First-principles data

Crystal & Symmetry & Case & Theory & Remark & Result \\
\hline
HfO$_2$ & Pca2$_1$, #29 & Y–La complex (Y$_\text{Hf}$–La$_\text{Hf}$), global-minimum configuration found for each charge state & DD-r2SCAN & not checked against measurements & P$_{min}$ (q = 0), lowest principal value of the elastic dipole tensor P$_{ij}$ (P > 0 for expansion) 23.4 eV; middle principal value of the elastic dipole tensor P$_{ij}$ at q = 0 (positive = expands the crystal) 28.2 eV; elastic dipole tensor, max. principal value (q = 0, > 0 for expansion) 36.6 eV \\
4H-SiC & P6$_3$mc, #186 & N–Si complex (N$_\text{i}$–Si$_\text{C}$), global-minimum configuration found for each charge state & r²SCAN & the pair may not be bound; not checked against measurements & lowest principal value of the force dipole tensor at defect charge q = -1, Fermi level at the top of the valence band (positive when it dilates the crystal) 29.8 eV; intermediate principal value of the force dipole tensor (elastic dipole, positive for dilation of the crystal) in the -1 charge state, E$_F$ at the valence band top 33.2 eV; maximum eigenvalue of the elastic dipole tensor P$_{ij}$ for q = -1 and E$_F$ = E$_{VBM}$ (positive = expansive) 48.5 eV \\